## SnLiCsN$_2$ (P$\bar{4}$m2, No. 115), biaxially strained by +1% in the (001) plane, cell otherwise fixed
PBEsol results
mean distance to the nearest neighbour: 2.311 Å
shortest distance from Cs to its first shell of neighbours: 3.081 Å
longest distance from Cs to its first shell of neighbours: 3.782 Å

## Ni$_3$Pd$_3$CoMn (P4mm, No. 99), +2% strain along the [001] axis, no transverse cell relaxation
PBE results
mean distance to the nearest neighbour: 2.588 Å
shortest distance from Ni to its first shell of neighbours: 2.553 Å
longest distance from Ni to its first shell of neighbours: 2.710 Å

## InAl3O6 (R32), +2% biaxial strain in the (0001) plane, other dimensions held
PBEsol results
mean distance to the nearest neighbour: 1.924 Å
shortest distance from In to its first shell of neighbours: 2.106 Å
longest distance from In to its first shell of neighbours: 2.266 Å

## strontium aluminum tantalate (P4/mmm, No. 123), biaxially strained by +1.5% in the (001) plane, cell otherwise fixed
r2SCAN results
mean distance to the nearest neighbour: 2.101 Å
shortest distance from Ta to its first shell of neighbours: 1.961 Å
longest distance from Ta to its first shell of neighbours: 1.995 Å